DFT results

TlAg<sub>2</sub>AsCl<sub>6</sub> (R3, no. 146)
functional: r2SCAN+rVV10 shifted to the HSE06 gap
n(E ⊥ c) at 589 nm: 2.20
n<sub>c</sub>(589 nm): 2.19

K<sub>2</sub>PbHgF<sub>8</sub> (P2/m, no. 10)
functional: r2SCAN shifted to the HSE06 gap
refractive index at 40° from [001] at a wavelength of 589 nm: 1.50
n (E ∥ b, λ = 589 nm): 1.56
refractive index for 589 nm light polarised at an angle of 47° to the a-axis: 1.59

Gd<sub>3</sub>VO<sub>7</sub> (C222<sub>1</sub>, no. 20)
functional: r2SCAN shifted to the HSE06 gap
refractive index n along [100] at λ = 589 nm: 2.35
n (E ∥ b, λ = 589 nm): 2.43
n<sub>c</sub>(589 nm): 2.38

USnSe<sub>3</sub> (P2<sub>1</sub>/m, no. 11)
functional: r2SCAN+rVV10 shifted to the HSE06 gap
n (E ∥ b, λ = 589 nm): 3.47
refractive index at 15° from [001] at a wavelength of 589 nm: 3.51
refractive index for 589 nm light polarised at an angle of 37° to the a-axis: 3.97